DFT results

V2CrNi in P4/mmm was studied in r2SCAN meta-GGA, where its G-modulus equals 76.5 GPa, its Young's modulus equals 199 GPa, its Poisson ratio equals 0.30, its calculated density equals 7.14 g/cm3, its bulk modulus equals 164 GPa and its A_U equals 0.05. Mg7Zn in I4/mmm was studied in r2SCAN meta-GGA, where its G-modulus equals 15.6 GPa, its Young's modulus equals 41.6 GPa, its Poisson ratio equals 0.33, its calculated density equals 2.30 g/cm3, its bulk modulus equals 41.6 GPa and its A_U equals 6.2. V3O3(PO4) in R3m was studied in r²SCAN+U, where its G-modulus equals 44.5 GPa, its Young's modulus equals 122 GPa, its Poisson ratio equals 0.37, its calculated density equals 3.82 g/cm3, its bulk modulus equals 152 GPa and its A_U equals 1.8. Within r2SCAN meta-GGA, Ca2ScHfP4 in P2/m is found to have a G-modulus of 46.1 GPa, a Young's modulus of 116 GPa, a Poisson ratio of 0.26, a calculated density of 4.18 g/cm3, a bulk modulus of 81.2 GPa and an A_U of 1.0.